Within r2SCAN+rVV10, Mg3Cd2In6 (P-1) is found to have a D_calc of 6.40 g/cm^3, a ΔE vs. competing phases of 35 meV atom⁻¹, an atomization energy per atom of 2.23 eV/atom and a DOS(EF) of 0.36 per eV per atom.